According to DFT (PBEsol), CdZnS2 (P3m1) has a total (electronic + ionic) dielectric constant of 9.4.
According to DFT (PBEsol), CdZn2Te3 (P63mc, no. 186) has a calculated minimum direct band gap of 0.845 eV.
According to DFT (PBE), an isolated sheet of WTe2 (tungsten(IV) telluride) (+1.5% uniaxial strain along the shortest lattice vector) has a conduction-band effective mass of 0.30 m₀.
At the rVV10 level, HfW2TaSi4 (Pm) shows a DOS within ~0.4 eV of EF of 0.492 states/eV per atom.
At the GW (G0W0@LDA) level, Hf2S3Se (P3m1) shows a calculated bandgap of 1.10 eV.
According to r2SCAN+rVV10, SrCaRu2O6 (Imm2) has a magnetic moment per atom of 0.40 μB per atom.
According to DFT (PBEsol), YNbO4 (yttrium orthoniobate) (Imm2, no. 44) (remark: doubtful: it includes the strain energy of another functional's geometry) has a heat of formation of -3.08 eV per atom.
At the PET-MAD-S 1.6 (machine-learned potential) level, ordered Hf0.5Zr0.5C (Fd-3m, no. 227) shows a ΔE relative to the R-3m configuration of -0.064 meV per atom.
According to PET-OMat-S+D3(BJ) (machine-learned potential), Hf2P2S (P-3m1, no. 164) (remark: without LO-TO splitting) has a top zone-centre optical mode of 333 cm⁻¹.
According to DFT (PBE), Mn3O4 (trimanganese tetroxide) (I41/amd, no. 141) (remark: not the ground state) has a highest spin moment of any atom of 4.345 Bohr magnetons. Measurements on Mn3O4 (I41/amd) find an ordered moment of 3.25 μB (hausmannite, for Mn, 4.7 K, octahedral B' site).
At the rSCAN level, Si2GeSn (P3m1) (+2.4% biaxial strain in the (11-20) plane) shows a DOS within ~0.2 eV of EF of 0.184 states/eV per atom.
According to PW91, Li2MgSb (P63/mmc, no. 194) (remark: without LO-TO splitting) has a top zone-centre optical mode of 380 cm⁻¹.
At the DFT (PBEsol) level, Lu4ScGaAl2O12 (R3, no. 146) (+1.2% [1-100] uniaxial strain) shows a strain energy of 1.130 meV per atom and a longitudinal stress in uniaxial tension (+) or compression (−) of 2.655 GPa.
According to HSE06 hybrid DFT, VO2 (I4/mmm) has a magnetic moment per atom of 0.33 μB per atom.
At the SevenNet-l3i5 (machine-learned potential) level, ordered KCd0.5Hg0.5Cl3 (P4/mmm, no. 123) (remark: without LO-TO splitting) shows a top zone-centre optical mode of 226 cm⁻¹.
At the WC level, a sheet of Bi (remark: doubtful: the k-points may have missed a band edge, or a crossing of bands) shows a calculated bandgap of 0.36 eV.